zincblende SiC, Pb on the Si site, neutral, 1e20 defects/cm³
functional: HSE06 (partly with r2SCAN force constants) + T-matrix and Boltzmann transport
remark: the same calculation in r2SCAN missed its lab check; from a small supercell, whose images affect the defect strongly
mean phonon-defect scattering rate at 2 THz (force-constant perturbation only): 0.023 ns⁻¹
mean phonon-defect scattering rate at 3 THz (force-constant perturbation only): 0.15 ns⁻¹
mean phonon-defect scattering rate at 4 THz (force-constant perturbation only): 0.76 ns⁻¹
mean phonon-defect scattering rate at 6 THz (force-constant perturbation only): 11 ns⁻¹
mean phonon-defect scattering rate at 8 THz (force-constant perturbation only): 84 ns⁻¹
mean phonon-defect scattering rate at 12 THz (force-constant perturbation only): 31 ns⁻¹